Computed values

ZrGeO4 (space group I41/a), +6.75% shear strain between [100] and [001] by PBEsol (remark: doubtful) => mean electron mass 0.88 m_e
Ag3Ni (space group P4/mmm) by PET-OMat-S (machine-learned potential) => elastic constant C44 53.50 GPa, Poisson's ratio (Hill average) 0.382, longitudinal speed of sound in a polycrystal 3.764 km/s, transverse speed of sound in a polycrystal 1.645 km/s, elastic Debye temperature 219.9 K